Computed values

Task: estimate the DFT (r2SCAN) result for a carbon dopant on a boron site in trigonal Rh9La3B2Ge [P-3m1] (16.7% C).
Answer: cell parameter a 6.146 angstrom, length of lattice vector c 7.621 angstrom, average bond length at the dopant site (6 nearest neighbors) 2.046 angstrom and per-atom volume change ΔV/V0 -0.143 %

Q: What does DFT (r2SCAN) give for Ir substituting for Co in CoNi3Ge2Si2 [Amm2] (1 in 4)?
A: The DOS within ~0.4 eV of EF is 0.221 states/eV per atom.

Q: What does PET-OMat-S (machine-learned potential) give for tetragonal ZnNiRhV [P4mm]?
A: The elastic stiffness constant C44 is 101.2 GPa, the polycrystalline Poisson's ratio ν (Hill average) is 0.351, the longitudinal wave velocity of the polycrystalline aggregate is 5.243 km s⁻¹, the S-wave velocity of the polycrystalline material is 2.511 km s⁻¹ and the θD from elastic constants is 357.6 K.

Q: What does HISS give for the (001) surface of AgAl [Fd-3m] (6.0 Å film) (remark: doubtful: it includes the strain energy of another functional's geometry)?
A: The surface energy σ is 1.03 J/m^2.